optB88-vdW gives SrAu4Sb (F-43m) a density of states within about 0.2 eV of the Fermi energy of 0.369 states/eV per atom.
LDA gives Ta2GaC MAX phase ((0001)-plane biaxial strain: +2.4%) a density of states within about 0.2 eV of the Fermi energy of 0.408 states/eV per atom, a total energy per atom referenced to zero strain of 15.63 meV/atom and a direction-averaged in-plane stress σ_ip (positive for tension) of 7.001 GPa.
rSCAN predicts that intermetallic WRh3 (P63/mmc, No. 194) has a density of states within about 0.2 eV of the Fermi energy of 0.750 states/eV per atom.
PBEsol gives the scandium hafnium titanium phosphide ScHfTi2P2 (I4mm, No. 107) a density of states within about 0.2 eV of the Fermi energy of 0.715 states/eV per atom, a VRH shear modulus G of 88.43 GPa, a VRH-averaged elastic modulus E of 220.6 GPa, an elastic stiffness constant C11 of 218.6 GPa, an elastic stiffness constant C12 of 126.8 GPa and an elastic stiffness constant C13 of 78.93 GPa.
LDA gives orthorhombic nickel germanide (uniaxial strain ∥ [001]: +2%, transverse dimensions constant) a density of states within about 0.2 eV of the Fermi energy of 0.320 states/eV per atom, a total energy per atom referenced to zero strain of 3.321 meV/atom and a uniaxial stress (+ tensile, − compressive) of 3.978 GPa.
r2SCAN predicts that Y3Au2 (Cmmm) (on the lattice of Y3Cu2) has a density of states within about 0.2 eV of the Fermi energy of 0.851 states/eV per atom, an orientationally averaged unscreened plasma frequency of 3.049 eV and a ρ × λ (directional average) of 21.39 10⁻¹⁶ Ω m².
r2SCAN predicts that intermetallic Co2PdSn4 (R-3m, No. 166) ((0001)-plane biaxial strain: +2.25%) has a density of states within about 0.2 eV of the Fermi energy of 0.637 states/eV per atom, a total energy per atom referenced to zero strain of 10.90 meV/atom and a direction-averaged in-plane stress σ_ip (positive for tension) of 3.968 GPa.
HISS predicts that Ti2CSi MAX phase (remark: doubtful) has a density of states within about 0.2 eV of the Fermi energy of 0.271 states/eV per atom.